compound, symmetry, case, functional, result
tungsten molybdenum selenide (WMo3Se8), P-6m2, under uniaxial strain of -1.5% in the [11-20] direction, r2SCAN+D3(BJ), computed direct band gap 1.440 eV
V5Pt, Cmmm, -, hybrid DFT (HSE06), lowest optical-branch frequency at the BZ center (negative for an imaginary mode) 142.4 cm-1
TiW3S5Te3, P3m1, -, DFT (PBEsol), density of states within about 0.4 eV of the Fermi energy 0.281 states/eV per atom
calcium palladium silicide (Ca2Pd3Si), R-3m, "(11-20) in-plane biaxial strain of +2%, no out-of-plane cell relaxation", hybrid DFT (HSE06), density of states within about 0.2 eV of the Fermi energy 0.187 states/eV per atom; total energy per atom referenced to zero strain 10.17 meV per atom; half-trace of the in-plane stress tensor (compression negative) 4.242 GPa